| crystal | system | method | remark | result |
|---|---|---|---|---|
| reaction Ti(N(CH3)2)2Cl2* → Ti(N(CH3)2)2Cl* + Cl* on Al-terminated Al3Ti(110) precovered with 8.6 C per nm² | lateral cell area: 1.4 nm² | rev-vdW-DF2 | the layer has a lower arrangement that the search missed; the barrier may be too high, as the path starts above the reactants' lowest state; the surface itself rearranges; counts from the reactant's rearranged layer; may include a further rebuilding of the surface; the barrier may be too low, as DFT didn't follow the whole path | d(Ti–Cl) at the transition state for the bond being cleaved 3.28 Å; rigid-slab imaginary frequency at the first-order saddle point, given as a positive number 18 cm-1; ZPE correction to E_a,fwd -0.03 eV |
| the reaction Ti(N(CH3)2)2Cl2* → Ti(N(CH3)2)2Cl* + Cl* on Si/Ti-terminated Ti5Si3(0001) | - | rev-vdW-DF2 | the program warned about an electronic state; the barrier may be far too high, as the path may not begin at the reactant's lowest pose; it probably has a faster way to split | d(Ti–Cl) at the transition state for the bond being cleaved 3.01 Å; rigid-slab imaginary frequency at the first-order saddle point, given as a positive number 69 cm-1; net atomic Bader charges summed over the adsorbate in the transition state -0.71 e; ZPE correction to E_a,fwd -0.06 eV |